We ran r2SCAN+rVV10 on the (11-20) surface plane of rhombohedral MgY2GeO6 (R-3, rhombohedral) (film 5.4 angstroms in thickness) and found that its E_surf is 1.43 J m⁻².
When the (001) surface plane of monoclinic V10Mo (C2/m, monoclinic) (film 16.8 angstroms in thickness) is calculated with r2SCAN, the E_surf is 3.10 J m⁻².
When the (100) surface plane of tetragonal HfGeS (P4/nmm, tetragonal) (film 7.2 angstroms in thickness) is calculated with PBEsol, the E_surf is 1.29 J m⁻².
We ran r2SCAN+rVV10+SOC on the (001) surface plane of orthorhombic Ru5AuGa6 (Immm, orthorhombic) (film 6.4 angstroms in thickness) (remark: doubtful: it includes the strain energy of another functional's geometry) and found that its E_surf is 2.18 J m⁻².